DFT results

B_Mg in B1 magnesium oxide (charge 0, spin 1/2, about C3v symmetry, nucleus: Mg with 6 O at 1.96 to 2.13 Å, 4.7 Å from the atom with the most spin, mean of 3 alike) was studied in HSE06, where its magnesium-25 quadrupole coupling constant eQV_zz/h equals -8.98 MHz, its EFG asymmetry parameter η equals 0.01, its site spin magnetisation (Voronoi-cell integration) equals 0.003 electrons, its l = 0 projected spin population in the atom's PAW sphere equals 0.001 electrons and its p contribution to the site's PAW-sphere spin magnetisation equals 0.001 electrons.